Calculated properties

DFT (r2SCAN) predicts that Mo2Nb in Fmmm has a density of states at the Fermi level of 0.52 per eV per atom.
DFT (r2SCAN) predicts that Gd2B5 in P2_1/c has a density of states at the Fermi level of 0.16 per eV per atom.
DFT (r2SCAN) gives Zn17Tm2 in R-3m a density of states at the Fermi level of 0.21 per eV per atom.
DFT (r2SCAN) gives AuPdRhLa2 in P2_1/m a density of states at the Fermi level of 0.71 per eV per atom.
DFT (r2SCAN) predicts that BaIn in Pmma has a density of states at the Fermi level of 0.44 per eV per atom.
DFT (r2SCAN) gives SnAlPd4La2 in P-3m1 a density of states at the Fermi level of 0.59 per eV per atom.
DFT (r2SCAN) predicts that Ga3Au4Ag2 in Cmce has a density of states at the Fermi level of 0.32 per eV per atom.
DFT (r2SCAN) gives AlZnCuPd in P4mm a density of states at the Fermi level of 0.27 per eV per atom.
DFT (r2SCAN) gives Pd7SbTe2 in I4/mmm a density of states at the Fermi level of 0.50 per eV per atom.
DFT (r2SCAN) gives Al4AuPt2 in C2/m a density of states at the Fermi level of 0.30 per eV per atom.
DFT (r2SCAN) gives MoRh6Zn in P4/mmm a density of states at the Fermi level of 0.86 per eV per atom.
DFT (r2SCAN) gives L21 InAg2Y a density of states at the Fermi level of 0.34 per eV per atom.
DFT (r2SCAN) gives ZnIr2Ti3 in P-3m1 a density of states at the Fermi level of 0.83 per eV per atom.
DFT (r2SCAN) gives Cu2SrSeS in Cmcm a density of states at the Fermi level of 0.011 per eV per atom.
DFT (r2SCAN) gives Sn2GaIn2 in C2/m a density of states at the Fermi level of 0.46 per eV per atom.
DFT (r2SCAN) gives ZrNi4B in P6/mmm a density of states at the Fermi level of 0.51 per eV per atom.